Relaxed structures from a DFT study of the reaction O-Hf(C5H5)2Me* + H2O → O-Hf(C5H5)2(OH)* + CH4 (co-reactant's ligand exchange; following O-H* + HfCp2Me2 → O-Hf(C5H5)2Me* + CH4; the grafted Hf is bonded to one O of the surface) on α-cristobalite SiO2(101) with 4.9 single silanols per nm²

They can include metastable forms and reference structures, such as a clean host or a free molecule. Learned potentials proposed many of the starting structures, and made any amorphous part.

A slab (C11H30HfO65Si32), relaxed in r2SCAN+rVV10 with the first 40 atoms held:
139
Lattice="12.8567 0 0 -2.0524 12.6918 0 0 0 27.5" pbc="T T F"
H 7.08 2.814 6
H 3.353 5.987 6
H -0.375 9.16 6
H 8.755 12.333 6
H 1.73 0.184 6.474
H 10.859 3.357 6.474
H 7.132 6.53 6.474
H 3.405 9.703 6.474
O 5.86 1.102 7.332
O 2.133 4.275 7.332
O 11.262 7.448 7.332
O 7.535 10.621 7.332
Si 6.589 2.542 7.355
Si 2.862 5.715 7.355
Si -0.866 8.888 7.355
Si 8.264 12.061 7.355
Si 2.254 0.294 7.843
O 9.266 0.518 7.774
Si 11.383 3.467 7.843
O 5.539 3.691 7.774
Si 7.656 6.64 7.843
O 1.812 6.864 7.774
Si 3.929 9.813 7.843
O 10.942 10.037 7.774
O 0 2.816 7.898
O 9.129 5.989 7.898
O 5.402 9.162 7.898
O 1.675 12.335 7.898
Si 5.232 0.017 8.345
O 2.383 1.84 8.29
Si 1.505 3.19 8.345
O 11.512 5.013 8.29
Si 10.634 6.363 8.345
O 7.785 8.186 8.29
Si 6.907 9.536 8.345
O 4.058 11.358 8.29
O 7.806 2.577 8.414
O 4.078 5.75 8.414
O 0.351 8.923 8.414
O 9.48 12.096 8.414
Si 9.102 1.717 8.847
Si 5.382 4.897 8.842
Si 10.778 11.242 8.843
O 10.408 2.67 8.865
O 6.681 5.852 8.862
Si 1.651 8.065 8.857
O 2.951 9.023 8.863
O -0.772 12.19 8.866
O 1.58 3.824 9.828
O 10.656 7.007 9.827
O 6.967 10.197 9.81
O 5.183 0.554 9.879
O 8.857 1.133 10.327
O 5.226 4.316 10.339
O 10.551 10.674 10.334
O 1.48 7.483 10.356
O 0.175 2.103 11.196
O 5.445 8.554 11.161
Si 6.276 9.941 11.235
Si 0.926 3.53 11.269
O 9.284 5.318 11.272
Si 10.04 6.746 11.293
Si 4.655 0.399 11.403
O -0.128 4.707 11.604
O 5.285 11.164 11.573
O 1.78 11.722 11.628
O 3.692 1.658 11.748
O 9.022 7.935 11.681
Si 9.452 1.312 11.821
Si 5.771 4.592 11.837
Si 11.089 10.851 11.844
O 10.924 0.662 11.883
Si 1.977 7.66 11.89
O -0.32 10.169 11.997
O 7.207 3.913 12.095
O 3.465 7.062 12.098
O 9.598 2.873 12.202
O 5.913 6.166 12.158
Si 12.424 1.08 12.303
Si 5.004 7.493 12.306
O 2.055 9.208 12.321
O -1.615 12.4 12.29
O 5.901 0.477 12.433
O 2.068 3.562 12.422
Si 8.762 4.244 12.374
O 11.236 6.749 12.387
O 7.419 9.891 12.375
Si 1.162 10.541 12.559
Si -0.33 5.839 12.742
O 8.477 0.539 12.846
Si 3.474 2.863 12.795
O 4.69 3.916 12.83
O 0.955 6.815 12.826
Si 8.768 9.104 12.774
O 10.032 10.107 12.818
Si 5.14 12.252 12.768
O 12.488 1.797 13.752
O 5.245 8.186 13.764
O 8.942 4.838 13.871
H 6.134 8.112 14.135
H -0.999 8.57 14.117
H 4.947 10.518 14.137
O 1.104 10.917 14.118
H -0.419 4.183 14.234
H 9.846 4.912 14.202
O -0.66 5.116 14.166
O 8.447 8.505 14.249
O 4.952 11.482 14.181
O 3.38 2.307 14.339
H 0.254 1.332 14.373
H -0.259 12.463 14.574
H 9.182 8.216 14.798
H 4.09 2.611 14.91
H 1.929 7.696 14.897
H 2.209 1.18 14.966
O 1.493 0.529 15.101
H 10.925 10.892 15.093
C -1.002 8.865 15.156
H 3.327 8.709 15.266
H 4.69 0.099 15.645
C 2.353 8.38 15.636
C -1.474 10.1 15.665
Hf 1.03 10.145 15.99
H -0.045 7.135 16.169
C -0.483 8.118 16.237
H 4.158 10.735 16.357
H 2.544 7.792 16.54
C 2.454 12.142 16.488
C 3.249 11.037 16.848
C -1.236 10.12 17.055
H 2.582 0.203 17.332
C -0.62 8.892 17.41
C 1.338 12.182 17.362
H -1.484 10.93 17.722
C 2.638 10.395 17.953
C 1.473 11.113 18.283
H -0.313 8.598 18.401
H 3.003 9.508 18.447
H 0.787 10.878 19.081

A slab (C11H30HfO65Si32), relaxed in r2SCAN+rVV10 with the first 40 atoms held:
139
Lattice="12.8567 0 0 -2.0524 12.6918 0 0 0 27.5" pbc="T T F"
H 7.08 2.814 6
H 3.353 5.987 6
H -0.375 9.16 6
H 8.755 12.333 6
H 1.73 0.184 6.474
H 10.859 3.357 6.474
H 7.132 6.53 6.474
H 3.405 9.703 6.474
O 5.86 1.102 7.332
O 2.133 4.275 7.332
O 11.262 7.448 7.332
O 7.535 10.621 7.332
Si 6.589 2.542 7.355
Si 2.862 5.715 7.355
Si -0.866 8.888 7.355
Si 8.264 12.061 7.355
Si 2.254 0.294 7.843
O 9.266 0.518 7.774
Si 11.383 3.467 7.843
O 5.539 3.691 7.774
Si 7.656 6.64 7.843
O 1.812 6.864 7.774
Si 3.929 9.813 7.843
O 10.942 10.037 7.774
O 0 2.816 7.898
O 9.129 5.989 7.898
O 5.402 9.162 7.898
O 1.675 12.335 7.898
Si 5.232 0.017 8.345
O 2.383 1.84 8.29
Si 1.505 3.19 8.345
O 11.512 5.013 8.29
Si 10.634 6.363 8.345
O 7.785 8.186 8.29
Si 6.907 9.536 8.345
O 4.058 11.358 8.29
O 7.806 2.577 8.414
O 4.078 5.75 8.414
O 0.351 8.923 8.414
O 9.48 12.096 8.414
Si 9.098 1.722 8.839
O 10.412 2.664 8.87
Si 5.382 4.893 8.852
O 6.682 5.851 8.862
Si 1.65 8.065 8.851
O 2.953 9.019 8.864
Si 10.778 11.238 8.856
O -0.775 12.192 8.865
O 1.536 3.823 9.828
O 10.68 7 9.826
O 6.971 10.184 9.817
O 5.225 0.591 9.86
O 8.801 1.172 10.326
O 1.46 7.47 10.34
O 5.242 4.319 10.354
O 10.568 10.685 10.36
O 9.377 5.217 11.23
O 5.558 8.46 11.188
O 0.264 2.055 11.278
Si 0.959 3.521 11.299
Si 10.077 6.678 11.28
Si 6.327 9.882 11.258
Si 4.683 0.365 11.371
O 1.845 11.65 11.462
O 5.293 11.061 11.622
O 10.915 0.628 11.741
O -0.135 4.646 11.691
O 9.007 7.82 11.673
Si 9.435 1.269 11.8
O 3.702 1.588 11.758
Si 5.782 4.52 11.871
Si 1.996 7.631 11.858
Si 11.104 10.803 11.885
O 3.485 7.026 12.023
O -0.278 10.184 12.012
O 7.257 3.889 12.082
Si 12.386 1.015 12.273
O 9.623 2.803 12.311
O 5.904 6.086 12.256
Si 5.014 7.431 12.319
O 2.078 9.17 12.314
O 5.921 0.401 12.415
O 2.148 3.607 12.382
Si 8.806 4.209 12.368
O 11.254 6.713 12.389
O 7.499 9.871 12.372
O -1.676 12.349 12.381
Si 1.235 10.549 12.493
O 8.505 0.459 12.833
Si 3.474 2.776 12.83
O 4.751 3.769 12.847
Si -0.305 5.83 12.789
O 1.006 6.772 12.813
Si 8.796 8.995 12.769
O 10.092 9.959 12.833
Si 5.152 12.184 12.784
O 12.23 1.726 13.753
H 11.464 2.315 13.783
O 9.018 4.896 13.832
O 5.138 8.145 13.784
O 1.307 11.038 14.007
H 9.93 4.945 14.154
O -0.677 5.207 14.24
H 6.027 8.169 14.162
O 8.446 8.336 14.217
H -0.773 8.72 14.205
H 4.756 10.534 14.201
O 5.007 11.464 14.226
O 3.232 2.183 14.308
H 8.788 7.453 14.388
H -0.036 4.642 14.711
H 2.516 2.607 14.812
H 0.396 2.506 14.948
H 1.729 8.007 14.898
H -1.83 11.586 15.14
C -0.355 8.738 15.201
H 1.253 0.317 15.289
H 5.029 0.338 15.275
O 0.887 3.197 15.444
C 0.962 8.369 15.564
C -1.074 12.064 15.77
Hf 0.816 10.858 15.93
C 2.589 12.617 16.191
H 0.726 3.012 16.374
C -1.022 9.176 16.366
H 10.819 9.532 16.415
H 3.903 10.851 16.542
H 2.943 1.264 16.646
H -1.549 12.302 16.728
C 3.055 11.447 16.844
C 3.533 0.405 16.91
C 1.109 8.582 16.949
C -0.116 9.089 17.448
H 2.004 8.389 17.519
C 2.248 11.238 17.99
C 1.26 12.24 18.018
H -0.323 9.361 18.472
H 2.355 10.437 18.704
H 0.472 12.337 18.749

A slab (C10H26HfO65Si32), relaxed in r2SCAN+rVV10 with the first 40 atoms held:
134
Lattice="12.8567 0 0 -2.0524 12.6918 0 0 0 27.5" pbc="T T F"
H 7.08 2.814 6
H 3.353 5.987 6
H -0.375 9.16 6
H 8.755 12.333 6
H 1.73 0.184 6.474
H 10.859 3.357 6.474
H 7.132 6.53 6.474
H 3.405 9.703 6.474
O 5.86 1.102 7.332
O 2.133 4.275 7.332
O 11.262 7.448 7.332
O 7.535 10.621 7.332
Si 6.589 2.542 7.355
Si 2.862 5.715 7.355
Si -0.866 8.888 7.355
Si 8.264 12.061 7.355
Si 2.254 0.294 7.843
O 9.266 0.518 7.774
Si 11.383 3.467 7.843
O 5.539 3.691 7.774
Si 7.656 6.64 7.843
O 1.812 6.864 7.774
Si 3.929 9.813 7.843
O 10.942 10.037 7.774
O 0 2.816 7.898
O 9.129 5.989 7.898
O 5.402 9.162 7.898
O 1.675 12.335 7.898
Si 5.232 0.017 8.345
O 2.383 1.84 8.29
Si 1.505 3.19 8.345
O 11.512 5.013 8.29
Si 10.634 6.363 8.345
O 7.785 8.186 8.29
Si 6.907 9.536 8.345
O 4.058 11.358 8.29
O 7.806 2.577 8.414
O 4.078 5.75 8.414
O 0.351 8.923 8.414
O 9.48 12.096 8.414
Si 9.105 1.72 8.849
Si 10.775 11.24 8.842
O 10.409 2.673 8.865
Si 5.38 4.895 8.851
O 6.681 5.85 8.862
Si 1.65 8.066 8.859
O 2.954 9.019 8.863
O -0.774 12.188 8.867
O 1.54 3.803 9.836
O 10.677 7.01 9.822
O 6.97 10.179 9.815
O 5.212 0.59 9.863
O 8.894 1.155 10.344
O 10.519 10.655 10.322
O 5.213 4.334 10.355
O 1.462 7.522 10.373
O 9.276 5.289 11.209
O 5.446 8.535 11.186
Si 6.267 9.93 11.234
O 0.129 2.125 11.291
Si 0.909 3.544 11.295
Si 10.019 6.724 11.259
Si 4.613 0.396 11.356
O 1.724 11.704 11.436
O 5.274 11.158 11.537
O -0.125 4.748 11.618
O 8.959 7.892 11.605
O 3.65 1.645 11.709
Si 11.042 10.808 11.838
Si 9.425 1.335 11.862
Si 5.712 4.575 11.878
Si 1.933 7.711 11.914
O 10.893 0.692 12.016
O -0.356 10.142 11.978
O 7.179 3.95 12.12
O 3.414 7.105 12.134
O 5.83 6.149 12.232
O 9.554 2.893 12.273
Si 4.958 7.502 12.341
O -1.664 12.353 12.288
O 5.815 0.391 12.443
Si 12.424 1.056 12.377
O 2.065 3.586 12.42
Si 8.734 4.278 12.362
O 11.178 6.752 12.391
O 2.02 9.256 12.37
O 7.408 9.897 12.38
Si 1.124 10.606 12.468
Si -0.362 5.878 12.75
Si 8.723 9.029 12.732
Si 5.1 12.226 12.747
O 8.398 0.561 12.834
Si 3.428 2.8 12.831
O 4.662 3.843 12.849
O 9.998 10.022 12.799
O 0.899 6.885 12.854
O 8.965 4.987 13.816
O 5.181 8.221 13.795
O -0.263 1.689 13.859
O 1.088 11.174 13.966
H 6.087 8.188 14.133
H 4.989 10.457 14.083
O 4.983 11.421 14.147
H 9.87 4.942 14.154
O -0.71 5.158 14.174
O 8.388 8.326 14.163
O 3.331 2.221 14.329
H -0.343 4.276 14.307
H 8.733 7.438 14.306
H -0.835 9.011 14.271
H 0.312 1.177 14.474
H 2.653 1.562 14.57
H 10.341 10.963 15.004
H 5.196 0.325 15.16
C -0.928 9.431 15.26
O 1.522 0.488 15.501
C 11.044 10.457 15.645
Hf 0.51 11.433 15.839
H 3.485 10.461 15.893
C 2.753 12.556 16.052
H 1.465 1.11 16.232
H 0.632 8.328 16.407
C -0.143 9.08 16.386
C 2.92 11.202 16.433
C 3.986 0.484 17.014
H 3.675 1.518 16.984
C -1.6 10.726 17.02
C -0.59 9.861 17.483
C 2.203 10.992 17.629
H 10.729 11.462 17.608
C 1.573 12.212 17.985
H 2.147 10.063 18.174
H -0.21 9.817 18.491
H 0.95 12.378 18.852
